DFT results

With r2SCAN + harmonic transition-state theory, we obtain for a regular O atom near the interface of amorphous SiO2 on amorphous InGaZnO4 (0.3 Å into the amorphous SiO2 from interface 1, total charge +1, reaction: O-H → H on another O, sought towards the channel's middle) (remark: one path at one site in one model; only H's modes are counted, with one too many at the saddle; no tunnelling; not checked against measurements) a factor by which the forward reaction is faster with hydrogen than with deuterium at 125 °C of 1.1, a factor by which the forward reaction is faster with hydrogen than with deuterium at 400 °C of 1.1, a reverse H/D kinetic isotope effect at 125 °C of 1.2 and a reverse H/D kinetic isotope effect at 400 °C of 1.1.
Calculations on the reaction Ru(cod)(CO)3* → Ru(cyclo[CCH2CH2CHCHCH2CH2CH])(CO)3* + H* on Ru(0001) (cod: 1,5-cyclooctadiene) with rev-vdW-DF2 (remark: this method missed its lab check; a ligand is bound by another atom than usual) yield a forward activation barrier from the adsorbed reactant of 0.36 eV.
Calculations on an O atom (neighbours Ga at 1.85 Å (which has 4 O), Zn at 2.05 Å (4 O), In at 2.20 Å (5 O), Zn at 2.26 Å (4 O); 2.93 Å from the defect) at an O vacancy holding one H (charge +1; as H on metal; the missing O was bonded to 2 Ga and 1 Zn; nearest metals Ga at 1.9 Å, Zn at 2.4 Å, Ga at 2.9 Å, Ga at 3.0 Å and In at 3.5 Å) in amorphous-phase InGaZnO4 with HSE06 ΔSCF on r2SCAN geometries (remark: not checked against measurements; a learned potential made the glass; without the cell's charged background, about 0.2 eV higher per unit of positive charge) yield an O 1s core-level binding energy shift relative to the O average in the defect-free film of 0.53 eV.
Calculations on the metal atom (of those within 4 Å) whose 1s level changes most at an O vacancy (charge +2) in In-Ga-Zn oxide (amorphous, 1:4:1 metal atomic ratio) with r2SCAN ΔSCF (remark: not checked against measurements; a learned potential made the glass; without the cell's charged background, about 0.2 eV higher per unit of positive charge; some sites include a lasting rearrangement of the glass) yield a mean Ga 2p core-level binding-energy shift over 6 Ga sites (relative to the Ga mean in the defect-free film) of 0.56 eV, a Ga 2p binding energy minus its mean value in the defect-free film (minimum over 6 Ga sites) of 0.10 eV and a Ga 2p BE shift vs. the defect-free film's Ga mean (highest of 6 sites occupied by Ga) of 0.89 eV.
With DFT-r2SCAN, we obtain for polar orthorhombic (Pca21) Hf0.5Zr0.5O2 with uncompensated vacancies on 3.12% of the O sites ((001) film at 0% biaxial strain, one quasi-random Hf16Zr16O62 cell) (remark: not checked against measurements) a calculated E_g (counting any defect levels) of 1.71 eV.
With rev-vdW-DF2, we obtain for SiHMe3 adsorbed on W(110), with half a layer of O in threefold hollows (2×1) (intact molecule, surface coverage 0.88 nm^-2) (remark: not checked against measurements) an adsorption energy (negative if bound) of -0.79 eV.
With HSE06 on r2SCAN geometries, we obtain for an O atom (bonded to 3 In; 3.15 Å from the defect) at an O vacancy holding one H (charge +1; as H on metal; the missing O was bonded to 2 In, 1 Ga and 1 Zn; nearest metals Ga at 1.9 Å, Zn at 2.5 Å, In at 2.7 Å, In at 3.1 Å and In at 3.6 Å) in amorphous In-Ga-Zn oxide (In:Ga:Zn = 3:2:1) (remark: such values missed their lab check; a learned potential made the glass) a ¹⁷O quadrupole coupling C_Q (eQV_zz/h) of 5.77 MHz.
Calculations on the transition state of the gas-phase ligand exchange Pt(MeCp)(CH3)3 + SiH3N(CH3)2 → Pt(N(CH3)2)(MeCp)(CH3)2 + SiH3CH3 (along the singlet reaction coordinate) with ωB97X-D3(BJ) yield a length of the developing silicon–carbon bond of 2.15 Å and a Mayer bond order (MBO) of the Si–C bond being formed of 0.69.
Calculations on CH3 adlayer on Si-terminated NiSi2(111) (supercell area of 1.15 nm²) with optB88-vdW//rev-vdW-DF2 (remark: not checked against measurements; may be far too high, as forms that rebuild the surface were set aside) yield an E_ads per adsorbate at 10.4 nm⁻² (average, negative = bound) of -1.96 eV.
With r2SCAN-D4/SMD//B3LYP-D4, we obtain for the aqueous cleavage of the Si-O bond of Si(OH)3-OSiH3 (a cluster model of SiO2) by HF (1 further explicit water, etchant at 1 mol/L, associative path) (remark: this method missed its lab check) a Δ‡G at 25 °C (greatest increase from the reactants or any preceding local minimum) of 65.0 kJ/mol and a log10 of the reaction rate per bond in 1/s from the Eyring equation at 25 °C with 1 M etchant of 1.4.
With LAK on r2SCAN geometries, we obtain for a Ga atom (bonded to 4 O; 2.40 Å from the defect) at an O vacancy (charge +2; the missing O was bonded to 2 In and 2 Ga; nearest metals In at 2.1 Å, Ga at 2.4 Å, Ga at 2.5 Å, In at 2.5 Å and Ga at 3.6 Å) in amorphous In-Ga oxide (In:Ga = 1:2) (remark: such values missed their lab check; a learned potential made the glass) a nuclear quadrupole coupling constant C_Q of ⁷¹Ga of 32.6 MHz.
Calculations on a top Cu atom (originally bonded to 4 Cl) carrying 2 acac (the surface has 2 Cl fewer) on CuCl2(001) slab (1.67 nm² supercell) with r2SCAN+rVV10 (remark: a lower magnetic state may exist; a state is an ion pair, not a neutral adsorbed molecule; a state may be metastable; an electron also moves, which the equation doesn't show; its electronic state is in doubt) yield a Bader charge on Cu of 1.32 e, a total ligand charge by Bader partitioning of -0.52 e, a distance the Cu atom is displaced outwards of 4.11 Å and a residual coordination number of the Cu atom to the surface of 0.0.
Calculations on a Zn atom (bonded to 4 O at 1.91 to 2.04 Å) in In-Ga-Zn oxide (amorphous, 10:1:1 metal atomic ratio) (quenched structure 4, no defects) with DFT-r2SCAN (remark: such values missed their lab check; a learned potential made the glass; the sign means little, as η is near 1) yield a C_Q(⁶⁷Zn) of -16.7 MHz and an asymmetry parameter η of the electric field gradient tensor of 0.99.
Calculations on Ga-doped m-Hf0.5Zr0.5O2 (P21/c), 12.5 cat% Ga, with 3.12% compensating O vacancies (epitaxially strained to the (001) plane of the polar phase at 0% biaxial strain, in its own lowest-energy orientation, single Hf14Zr14Ga4O62 SQS) with r2SCAN+rVV10 yield an effective coordination number of Ga of 5.1, an average bond distance of Ga to its bonded neighbors of 1.962 Å, an effective coordination number of Hf of 6.6, an average bond distance of Hf to its bonded neighbors of 2.121 Å, an effective coordination number of Zr of 6.4 and an average bond distance of Zr to its bonded neighbors of 2.128 Å.
With DFT-r2SCAN, we obtain for carbon-site lead in 3C-silicon carbide a Bader charge of the Pb atom in charge state +1 of -1.27 e and a Bader charge of the Pb atom in charge state 0 of -1.64 e.
With ωB97M-V//ωB97X-D3(BJ), we obtain for the gas-phase dissociation C4F10⁺ → n-C4F9⁺ + F (parent molecule: decafluorobutane) (remark: not checked against measurements) a dissociation energy D_0 of 2.14 eV.